Computed values

a (001)-oriented ferroelectric PbZr0.5Ti0.5O3 film (P4mm) sandwiched between short-circuited cobalt-terminated CoAl(001) electrodes (17 cation planes thick, ending in PbO, ordered alloy, CsCl-type CoAl strained to fit the film, abrupt single-domain model, planes counted from the interface that the polarization points away from) was studied in r²SCAN+rVV10 (remark: not checked against measurements), where its DOS at the Fermi level in cation layer 13 equals 0.00063 per eV per cation, its DOS at the Fermi level in cation layer 14 equals 0.0025 per eV per cation, its DOS at the Fermi level in cation layer 15 equals 0.029 per eV per cation, its DOS at the Fermi level in cation layer 16 equals 0.058 per eV per cation and its DOS at the Fermi level in cation layer 17 equals 0.54 per eV per cation.